Calculated properties

Q: What does rVV10 give for NSc₂ in R3̄m, No. 166?
A: The density of states within about 0.2 eV of the Fermi level is 0.702 states/eV per atom and the mean Fermi velocity is 2.820 10⁵ m/s.

Task: estimate the DFT-HSE06 result for InMgPdSn in P3m1, No. 156.
Answer: density of states within about 0.2 eV of the Fermi level 0.318 states/eV per atom and mean Fermi velocity 9.374 10⁵ m/s

Q: What does DFT-HSE06 give for NbZr2C in Cmcm (+3% biaxial strain in the (010) plane, other dimensions held)?
A: The density of states within about 0.2 eV of the Fermi level is 0.728 states/eV per atom, the energy relative to the unstrained cell is 30.97 meV/atom and the mean in-plane stress, positive in tension is 9.351 GPa.

Q: What does DFT-PBEsol give for AsNi₆Sn in P4/mmm, No. 123?
A: The density of states within about 0.2 eV of the Fermi level is 0.614 states/eV per atom, the shear modulus (Hill average) is 78.93 GPa, the Young's modulus (Hill average) is 209.4 GPa, the elastic constant C11 is 279.6 GPa, the elastic constant C12 is 164.3 GPa and the elastic constant C13 is 158.4 GPa.

Q: What does DFT-PBEsol give for CrNi₄Pd in F4̄3m, No. 216 (cell parameters taken from WPdNi₄)?
A: The density of states within about 0.2 eV of the Fermi level is 1.973 states/eV per atom, the spin polarisation near the Fermi level is 53.08 % and the largest spin moment on one atom is 2.418 μB.

Task: estimate the DFT-PBEsol result for Co₃Hf₅ in P4/mmm, No. 123.
Answer: density of states within about 0.2 eV of the Fermi level 0.814 states/eV per atom, spin polarisation near the Fermi level -11.94 %, shear modulus (Hill average) 59.46 GPa, Young's modulus (Hill average) 158.0 GPa, elastic constant C11 259.6 GPa and elastic constant C12 106.1 GPa

Task: estimate the mBEEF result for ScCuIn in P63/mmc.
Answer: density of states within about 0.2 eV of the Fermi level 0.677 states/eV per atom

Q: What does rev-vdW-DF2 give for GaInZn in P4/nmm, No. 129?
A: The density of states within about 0.2 eV of the Fermi level is 0.395 states/eV per atom.

Task: estimate the DFT (LDA) result for CaRhAl4Si2 in P4/mmm.
Answer: density of states within about 0.2 eV of the Fermi level 0.199 states/eV per atom

Task: estimate the DFT-PBEsol result for Al₃CaGe in Cm, No. 8 (cell parameters taken from CaGa₃Ge).
Answer: density of states within about 0.2 eV of the Fermi level 0.299 states/eV per atom, Drude plasma energy (mean over directions) 4.654 eV and resistivity times mean free path, ρλ (mean over directions) 18.95 10⁻¹⁶ Ω m²

Q: What does DFT-PBEsol give for CN₃V₄ in Pmm2, No. 25?
A: The density of states within about 0.2 eV of the Fermi level is 0.573 states/eV per atom, the shear modulus (Hill average) is 242.2 GPa, the Young's modulus (Hill average) is 589.0 GPa, the Poisson's ratio (Hill average) is 0.216, the longitudinal speed of sound in a polycrystal is 10.30 km/s and the transverse speed of sound in a polycrystal is 6.199 km/s.

Q: What does r2SCAN+SOC give for CuLuSi in P6₃/mmc, No. 194?
A: The density of states within about 0.2 eV of the Fermi level is 0.345 states/eV per atom.

Task: estimate the AM05 result for HgLaYZn in F4̄3m, No. 216.
Answer: density of states within about 0.2 eV of the Fermi level 1.237 states/eV per atom and mean Fermi velocity 2.447 10⁵ m/s

Q: What does WC give for MgRhZn in Imma, No. 74 (cell parameters taken from MgAgZn)?
A: The density of states within about 0.2 eV of the Fermi level is 0.792 states/eV per atom.

Task: estimate the DFT-r2SCAN result for CrPt₂ in Immm, No. 71 (remark: not the ground state; doubtful).
Answer: density of states within about 0.2 eV of the Fermi level 0.851 states/eV per atom and mean Fermi velocity 3.701 10⁵ m/s

Task: estimate the DFT-HSE06 result for Zn2P in Fm-3m.
Answer: density of states within about 0.2 eV of the Fermi level 0.498 states/eV per atom and mean Fermi velocity 8.187 10⁵ m/s

Q: What does r2SCAN+rVV10 give for La2PtTe in R-3m?
A: The density of states within about 0.2 eV of the Fermi level is 0.553 states/eV per atom and the mean Fermi velocity is 3.001 10⁵ m/s.

Q: What does DFT-HSE06 give for LuNbSi in P4/nmm, No. 129 (cell parameters taken from YNbSi)?
A: The density of states within about 0.2 eV of the Fermi level is 0.869 states/eV per atom.

Task: estimate the DFT-PBEsol result for β-tungsten monoboride.
Answer: density of states within about 0.2 eV of the Fermi level 0.395 states/eV per atom and mean Fermi velocity 6.723 10⁵ m/s

Q: What does SCAN+rVV10 give for CoFeRhSi in F4̄3m, No. 216 (uniaxial strain ε = -1% along [001])?
A: The density of states within about 0.2 eV of the Fermi level is 0.653 states/eV per atom, the mean Fermi velocity is 3.597 10⁵ m/s, the spin polarisation near the Fermi level is -51.06 % and the largest spin moment on one atom is 3.204 μB.

Task: estimate the DFT-r2SCAN result for AlAu₂Zr in P6₃/mmc, No. 194.
Answer: density of states within about 0.2 eV of the Fermi level 0.497 states/eV per atom

Q: What does DFT-r2SCAN give for CoGePtSi in Pmn2₁, No. 31?
A: The density of states within about 0.2 eV of the Fermi level is 0.179 states/eV per atom.

Task: estimate the rVV10 result for STa₆Te₃ in Amm2, No. 38 (-3% axial strain along [010] at fixed cross-section).
Answer: density of states within about 0.2 eV of the Fermi level 0.630 states/eV per atom and uniaxial stress, positive in tension -6.824 GPa

Task: estimate the DFT-HSE06 result for CrB-type yttrium monosilicide (uniaxial strain ε = -1.6% along [100]).
Answer: density of states within about 0.2 eV of the Fermi level 0.420 states/eV per atom, mean Fermi velocity 5.583 10⁵ m/s, energy relative to the unstrained cell 2.523 meV/atom and uniaxial stress, positive in tension -2.335 GPa